According to DFT (r2SCAN), a neutral Ti vacancy in TiTaNb2N4 [P3m1] (under +1.5% of biaxial strain in the (0001) plane, 32-atom cell) (remark: doubtful: the average over energy may be far from the value at the Fermi level itself, and can even change the other way) has an average DOS within approximately ±0.4 eV of the Fermi level of 0.256 states/eV per atom.
According to DFT-PBEsol, monoclinic Hf4IrSi8Zr3 [Pm, No. 6] has an average DOS within approximately ±0.4 eV of the Fermi level of 0.403 states/eV per atom.
At the DFT (LDA) level, rutile-type rhodium dioxide shows an average DOS within approximately ±0.4 eV of the Fermi level of 0.590 states/eV per atom.
According to rSCAN, rhombohedral ordered Ge0.125Si0.875 [R3, No. 146] has an average DOS within approximately ±0.4 eV of the Fermi level of 0.093 states/eV per atom.
At the DFT (r2SCAN) level, Sr on the La site (SrLa) (6-fold site) in monoclinic Ag4La3Sn4 [C2/m, No. 12] (on 1 of 9 sublattice sites) shows an average DOS within approximately ±0.4 eV of the Fermi level of 0.279 states/eV per atom.
At the DFT-PBE level, Al on the Si site (AlSi) (site 8 of 8) in monoclinic ordered Hf0.125Ti0.875Si [Pm, No. 6] (doped with 12.5% aluminum) shows an average DOS within approximately ±0.4 eV of the Fermi level of 0.436 states/eV per atom.
According to DFT (LDA), orthorhombic CuGa4Ru [Pmmm, No. 47] has an average DOS within approximately ±0.4 eV of the Fermi level of 0.377 states/eV per atom.
According to DFT-PBE, Al on the Si site (AlSi) (3-fold site) in hexagonal Ni7Si4 [P-6m2, No. 187] (doped with 8.33% aluminum) (remark: doubtful: the average over energy may be far from the value at the Fermi level itself, and can even change the other way) has an average DOS within approximately ±0.4 eV of the Fermi level of 0.514 states/eV per atom.